Calculated properties

Calculations on AuCuSn₂ in P3̄1m, #162 (-1.2% strain applied along the [11̄00] axis) with PBEsol yield a mean transverse normal strain of 0.463 %.
With PBEsol, we obtain for Au₂CuSn₃ in P3̄m1, #164 (-2% strain applied along the [11̄00] axis) a mean transverse normal strain of 0.680 %.
Calculations on MnFeCo in P3m1 (+1.6% uniaxial strain along [11-20]) with PBEsol (remark: doubtful) yield a mean transverse normal strain of -0.307 %.
With PBE, we obtain for 8H-silicon carbide (-1.5% strain applied along the [112̄0] axis) a mean transverse normal strain of 0.213 %.
Calculations on TaNbCo₃Ga in P6̄m2, #187 (-2.4% strain applied along the [0001] axis) with PBE yield a mean transverse normal strain of 0.767 %.
With PBEsol, we obtain for PbSb2O6-type CaSb2O6 in P-31m (+1.5% uniaxial strain along [1-100]) a mean transverse normal strain of -0.530 %.
Calculations on ordered SnS₀.₂Te₀.₈ in I4/mmm, #139 (-0.75% strain applied along the [001] axis) with PBE yield a mean transverse normal strain of 0.048 %.
With PBEsol, we obtain for wurtzite aluminum phosphide (-1% strain applied along the [11̄00] axis) a mean transverse normal strain of 0.265 %.
Calculations on rhenium hexachloride in R3̄, #148 (-2% strain applied along the [0001] axis) with r2SCAN+rVV10 yield a mean transverse normal strain of 0.406 %.
With PBEsol, we obtain for Sc3InN4 in R-3m (+2.4% uniaxial strain along [0001]) a mean transverse normal strain of -0.433 %.
Calculations on WC-type niobium nitride (+1% strain applied along the [0001] axis) with PBEsol yield a mean transverse normal strain of -0.173 %.
Calculations on Mg₃InGaO₆ in R3m, #160 (-3% strain applied along the [0001] axis) with PBEsol yield a mean transverse normal strain of 0.917 %.